DFT results

Compound & Symmetry & Case & Functional & Remark & Biaxial σ_ideal (true stress, first peak) [GPa] & Biaxial engineering strain at peak stress [%] & Ratio of theoretical strength to biaxial modulus (σth/M) \\
\hline
cubic RuSi (ruthenium silicide) & Pm-3m & under equibiaxial tensile strain in the (100) plane, relaxed along the normal & DFT (r2SCAN) & not checked against measurements; in r2SCAN an instability sets in before the peak & 43.1 & 14 & 0.071 \\